| Crystal | Symmetry | Case | Theory | Result |
|---|---|---|---|---|
| Hg2SeTe | Pmn21 | (110) surface, 4.0 Å film | optB88-vdW | EA 2.94 eV |
| Mg8La | I4/mmm | (110) surface, 20.3 Å film | HSE06 | E_vac − EF 3.34 eV |
| SrTeO4 (strontium tellurate) | P2/c, No. 13 | (0 1 0) face, film 12.1 angstroms in thickness | PBEsol+D3(BJ) | EA 3.45 eV |
| Pd-Cu-Ga compound PdCuGa | I4mm, No. 107 | - | PET-MAD-S 1.6 (machine-learned potential) | frequency of the lowest Γ-point optical mode (negative values denote imaginary frequencies) 156.2 cm⁻¹ |
| Cs2IrOCl5 | Cmcm | Se substituting for O, 1 in 4 | GW (G0W0 from r2SCAN) | theoretical widest band gap in the vicinity of the Fermi level 2.693 eV; theoretical gap between the highest occupied and lowest unoccupied levels 2.693 eV |
| Cu2MnSiS4 | Pmn21 | Sb substituting for S (site 2 of 3), 1 in 16 | HSE06 | ΔE_sub 3.05 eV |
| Hf5C3Sn2 | C2/m | Si substituting for C (site 2 of 2), 1 in 9 | r2SCAN | N(E) within ~0.4 eV of EF 0.272 states/eV per atom |
| calcium bismuth oxide (CaBi2O6) | P-31m, No. 162 | (11-20) face, film 11.1 angstroms in thickness | r2SCAN | ionization potential (IP) 7.46 eV |